First-principles data

Task: estimate the r2SCAN with the gap of HSE06, with independent particles result for CuAlSi2P4 (space group I-4).
Answer: n_max at 1310 nm 3.22

Task: estimate the r2SCAN result for Al3 Te5 Tl1 (space group P213).
Answer: volume per atom 32.5 Å^3/atom

Task: estimate the r2SCANh result for Mo3 Se2 Te2 Zn1 (space group P1).
Answer: theoretical smallest valence-to-conduction band separation at the same k-point 1.46 eV, theoretical E_g^SOC 1.28 eV and mass density 7.20 g/cc

Task: estimate the r2SCAN result for the (112) surface of Ni4SiB (space group P21/m) (no spin).
Answer: E_surf 2.08 J/m^2